DFT results

crystal  symmetry  case  method  remark  result
CsNaMg2P2  P4mm  -  DFT-r2SCAN  -  volume 27.3 A^3/atom
ZnCuBa4  P4/mmm, tetragonal  with the lattice vectors of Ba4AgZn  DFT-r2SCAN  -  DOS within ~0.2 eV of E_F 1.105 states/eV per atom; orientationally averaged unscreened plasma frequency 3.080 eV; intraband plasma frequency ω_p (E ∥ ab) 3.188 eV; intraband plasma energy for polarisation parallel to the c axis 2.852 eV; orientationally averaged ρλ figure of merit 20.25 10⁻¹⁶ Ω m²; resistivity–mean free path product in the basal plane 17.93 10⁻¹⁶ Ω m²
TiHfSi2  Pmn2_1, orthorhombic  -  PET-MAD-S 1.6 (machine-learned potential)  -  formation energy from the elements -0.82 eV/atom
Al2Zn4Ag  C2/m, monoclinic  -  PET-OMAD-S (machine-learned potential)  -  bulk modulus 75 GPa
Ag2S (silver sulfide)  P2_12_12_1, orthorhombic  -  DFT-PBEsol  without LO-TO splitting  highest Γ-point phonon frequency 252 cm⁻¹
Zn7S3Te4  Imm2, orthorhombic  applied [001]–[100] shear of +4.5%  DFT-r2SCAN  -  softest optical mode frequency at q = 0 (negative if unstable) 37.91 cm⁻¹
Ga2AlPAs2  Cm  -  PET-OMat-S (machine-learned potential)  -  softest optical mode frequency at q = 0 (negative if unstable) 82.23 cm⁻¹; κ_l,avg (300 K) 26.50 W/mK; lattice thermal conductivity (κ_xx + κ_yy + κ_zz)/3 at 300 K with one isotope per element 26.93 W/mK
AlGaPBi  Cc, monoclinic  -  DFT-PBEsol  -  volume 25.3 A^3/atom